{"formula": "ZnGaInO4", "sg": "No. 10", "case": "W_In-V_Ga pair, Ga and Zn ordered in rows, charge +1, spin 1/2, on the In site with 6 O at a mean 2.19 Å, about C1 symmetry, nucleus: W with 7 O at 1.79 to 2.41 Å, part of the defect, 4.52 Å from the atom with the most spin", "xc": "DD-PBE0 on HSE06 geometries", "remark": "transition-metal guests' couplings missed their lab check; not fully relaxed; the isotropic part lacks core polarization", "anisotropic ¹⁸³W hyperfine coupling constant b (A∥ = a + 2b) [MHz]": -0.03}